PBEsol run on anatase TiO₂, at 4 GPa finished: cell length a = 3.762 Å, cell length c = 9.412 Å, density = 3.982 g/cm^3, average nearest-neighbour interatomic distance = 1.919 Å, min. Ti–1NN distance = 1.919 Å, maximum first-shell bond length around titanium = 1.972 Å; vs measured: TiO2 (anatase, I41/amd) at ambient pressure: a = 3.79, c = 9.51 Å, density 3.84 g/cm³ (specific gravity)